First-principles data

Formula, Case, Theory, Remark, Result
the reaction IrF* → Ir* + F* on Ir(111) precovered with 2.9 I per nm², 1.03 nm² cell, harmonic transition-state theory on optB88-vdW//rev-vdW-DF2, the same calculation in rev-vdW-DF2 missed its lab check on clean surfaces' barriers, "log10 of the forward rate constant in s⁻¹ (200 °C) -0.2; log10 of the forward rate constant in s⁻¹ (300 °C) 2.0; log10 of the forward rate constant in s⁻¹ (400 °C) 3.6; log10 of the backward rate constant in s⁻¹ (300 °C, per site at unit coverages) 8.8"
elementary step Ru(C2H5)Cl(CO)3* + * → Ru(C2H4)Cl(CO)3* + H* on Ru(0001), -, harmonic transition-state theory on optB88-vdW//rev-vdW-DF2, the same calculation in rev-vdW-DF2 missed its lab check on barriers; a ligand is bound by another atom than usual; further bonds break past the saddle, "log10 of the forward rate constant in s⁻¹ (200 °C) 1.7; log10 of the forward rate constant in s⁻¹ (300 °C) 3.6; log10 of the forward rate constant in s⁻¹ (400 °C) 5.0; log10 of the backward rate constant in s⁻¹ (300 °C, per site at unit coverages) -0.9"
NH3* + Cl* → NH2* + HCl* on Rh(111) (4.0 Cl/nm² precoverage), lateral cell area: 1.01 nm², harmonic transition-state theory on r2SCAN+rVV10//rev-vdW-DF2, "the same calculation in rev-vdW-DF2 missed its lab check on clean surfaces' barriers; only an estimate, as no saddle converged; the slab's lower magnetic state isn't used", "log10 of the forward rate constant in s⁻¹ (200 °C, per site at unit coverages) -4.7; log10 of the forward rate constant in s⁻¹ (300 °C, per site at unit coverages) -1.6; log10 of the forward rate constant in s⁻¹ (400 °C, per site at unit coverages) 0.5"
elementary step CH2C(OH)CHCO* + * → CH2C(O)CHCO* + H* on Ni(111), -, harmonic transition-state theory on optB88-vdW//rev-vdW-DF2, the same calculation in rev-vdW-DF2 missed its lab check on barriers, "log10 of the forward rate constant in s⁻¹ (200 °C) 7.1; log10 of the forward rate constant in s⁻¹ (300 °C) 8.1; log10 of the forward rate constant in s⁻¹ (400 °C) 8.8; log10 of the backward rate constant in s⁻¹ (300 °C, per site at unit coverages) 4.9; log10 of the reaction probability per collision from the gas (300 °C) 0.0"
the reaction NHNH* → 2 NH* on Mo(111), -, harmonic transition-state theory on RPBE//rev-vdW-DF2, -, "log10 of the forward rate constant in s⁻¹ (200 °C) 9.1; log10 of the forward rate constant in s⁻¹ (300 °C) 9.8; log10 of the forward rate constant in s⁻¹ (400 °C) 10.3; log10 of the backward rate constant in s⁻¹ (300 °C, per site at unit coverages) -5.6; log10 of the reaction probability per collision from the gas (300 °C) 0.0"
Mo(NH2)F5* → MoF5* + NH2* on the Mo/N-terminated β-Mo2N(001) surface, -, harmonic transition-state theory on r2SCAN+rVV10//rev-vdW-DF2, the same calculation in rev-vdW-DF2 missed its lab check on barriers; may include the slab's own magnetism, "log10 of the forward rate constant in s⁻¹ (200 °C) 7.2; log10 of the forward rate constant in s⁻¹ (300 °C) 8.0; log10 of the forward rate constant in s⁻¹ (400 °C) 8.6; log10 of the backward rate constant in s⁻¹ (300 °C, per site at unit coverages) -7.1"
the reaction CCCC* → 2 C2* on Si-terminated tetragonal MoSi2(112), -, harmonic transition-state theory on rev-vdW-DF2, "this method missed its lab check on barriers; the saddle has no imaginary mode on a rigid slab; the surface itself rearranges; the barrier may be too low, as DFT didn't follow the whole path", "log10 of the forward rate constant in s⁻¹ (200 °C) -5.1; log10 of the forward rate constant in s⁻¹ (300 °C) -1.7; log10 of the forward rate constant in s⁻¹ (400 °C) 0.6; log10 of the backward rate constant in s⁻¹ (300 °C, per site at unit coverages) 6.0"
"SiH2I_ad → SiH2_ad + I_ad on δ-Ni2Si (100) (Ni-terminated, axes b < a < c)", -, harmonic transition-state theory on optB88-vdW//rev-vdW-DF2, the same calculation in rev-vdW-DF2 missed its lab check on barriers; a pose with a barely broken bond is lower, log10 of the forward rate constant in s⁻¹ (200 °C) 9.5; log10 of the forward rate constant in s⁻¹ (300 °C) 10.1; log10 of the forward rate constant in s⁻¹ (400 °C) 10.5
formation of Ti* and F* from TiF* on the Si-terminated (021) plane of C49-type TiSi2 (axis convention a < c < b), -, harmonic transition-state theory on r2SCAN+rVV10//rev-vdW-DF2, the same calculation in rev-vdW-DF2 missed its lab check on barriers, "log10 of the forward rate constant in s⁻¹ (200 °C) 1.1; log10 of the forward rate constant in s⁻¹ (300 °C) 3.0; log10 of the forward rate constant in s⁻¹ (400 °C) 4.4; log10 of the backward rate constant in s⁻¹ (300 °C, per site at unit coverages) 11.0"
Al(C2H5)I2* dissociation to AlI2* + C2H5* on Al3Ti(110)-Al, -, harmonic transition-state theory on optB88-vdW//rev-vdW-DF2, the same calculation in rev-vdW-DF2 missed its lab check on barriers, "log10 of the forward rate constant in s⁻¹ (200 °C) 8.6; log10 of the forward rate constant in s⁻¹ (300 °C) 9.2; log10 of the forward rate constant in s⁻¹ (400 °C) 9.7; log10 of the backward rate constant in s⁻¹ (300 °C, per site at unit coverages) 10.7; log10 of the reaction probability per collision from the gas (300 °C) 0.0"
reaction Al(CH3)* + H* → Al* + CH4* on Al-terminated γ-TiAl(110), -, harmonic transition-state theory on r2SCAN+rVV10//rev-vdW-DF2, the same calculation in rev-vdW-DF2 missed its lab check on barriers; the slab's lower magnetic state isn't used, "log10 of the forward rate constant in s⁻¹ (200 °C, per site at unit coverages) -12.3; log10 of the forward rate constant in s⁻¹ (300 °C, per site at unit coverages) -7.9; log10 of the forward rate constant in s⁻¹ (400 °C, per site at unit coverages) -4.8; log10 of the backward rate constant in s⁻¹ (300 °C, per site at unit coverages) 0.8"
splitting of chemisorbed CH3C(CH2)N into adsorbed CH2C(CH2)N and a hydrogen adatom on Al-terminated θ-CuAl2(001), -, harmonic transition-state theory on RPBE//rev-vdW-DF2, the surface itself rearranges, "log10 of the forward rate constant in s⁻¹ (200 °C) 2.1; log10 of the forward rate constant in s⁻¹ (300 °C) 3.9; log10 of the forward rate constant in s⁻¹ (400 °C) 5.2; log10 of the backward rate constant in s⁻¹ (300 °C, per site at unit coverages) 2.8"
elementary step CH3C(N)NC(CH)O* + * → CH3C(N)N* + CHCO* on Cu(111), -, harmonic transition-state theory on optB88-vdW//rev-vdW-DF2, the same calculation in rev-vdW-DF2 missed its lab check on barriers, "log10 of the forward rate constant in s⁻¹ (200 °C) 3.8; log10 of the forward rate constant in s⁻¹ (300 °C) 5.5; log10 of the forward rate constant in s⁻¹ (400 °C) 6.8; log10 of the backward rate constant in s⁻¹ (300 °C, per site at unit coverages) 9.7"
the reaction Co(EtCp)2* → Co(cyclo[C(CHCH3)CHCHCHCH])(EtCp)* + H* on Al/Co-terminated CoAl(110), -, harmonic transition-state theory on RPBE//rev-vdW-DF2, "the reactant is unbound in this method, so this means little", log10 of the forward rate constant in s⁻¹ (200 °C) 5.7; log10 of the forward rate constant in s⁻¹ (300 °C) 7.0; log10 of the forward rate constant in s⁻¹ (400 °C) 7.9
B–O bond scission of BO* to B* + O* over the Si termination of CoSi2(111), -, harmonic transition-state theory on optB88-vdW//rev-vdW-DF2, "the same calculation in rev-vdW-DF2 missed its lab check on barriers; only an estimate, as no saddle converged", "log10 of the forward rate constant in s⁻¹ (200 °C) -9.1; log10 of the forward rate constant in s⁻¹ (300 °C) -5.6; log10 of the forward rate constant in s⁻¹ (400 °C) -3.1; log10 of the backward rate constant in s⁻¹ (300 °C, per site at unit coverages) 9.9"
"CH2CCH_ad → CHCCH_ad + H_ad on PtSi (011) (Si-terminated, axes b < a < c)", -, harmonic transition-state theory on RPBE//rev-vdW-DF2, -, "log10 of the forward rate constant in s⁻¹ (200 °C) 2.5; log10 of the forward rate constant in s⁻¹ (300 °C) 4.3; log10 of the forward rate constant in s⁻¹ (400 °C) 5.6; log10 of the backward rate constant in s⁻¹ (300 °C, per site at unit coverages) 0.0"
the reaction AlI* → Al* + I* on Al/Ni-terminated NiAl(110) precovered with 3.2 I per nm², 0.94 nm² cell, harmonic transition-state theory on optB88-vdW//rev-vdW-DF2, "the same calculation in rev-vdW-DF2 missed its lab check on clean surfaces' barriers; the barrier may be too high, as the path starts above the reactants' lowest state; an earlier saddle may be higher", "log10 of the forward rate constant in s⁻¹ (200 °C) -0.5; log10 of the forward rate constant in s⁻¹ (300 °C) 1.9; log10 of the forward rate constant in s⁻¹ (400 °C) 3.6; log10 of the backward rate constant in s⁻¹ (300 °C, per site at unit coverages) 7.0"